First-principles data

InSb (F-43m) with Te replacing 6.25% of the Sb atoms (9.0×10²⁰ cm⁻³) (neutral dopant repeated periodically, cell clamped at the dopant-free r2SCAN+rVV10 lattice, SO coupling ignored) was studied in r2SCAN (remark: not checked against measurements; the sampled k-points may miss some valleys), where its penetration of the Fermi level into the conduction band equals 1.088 eV. Hf-doped GaN (P63mc, 6.25% of Ga sites substituted, 2.7×10²¹ cm⁻³) (periodically repeated neutral dopants, lattice constants fixed at the undoped r2SCAN values, no SOC) was studied in TASK on r2SCAN geometries (remark: not checked against measurements; the Fermi level is uncertain), where its penetration of the Fermi level into the conduction band equals 1.824 eV.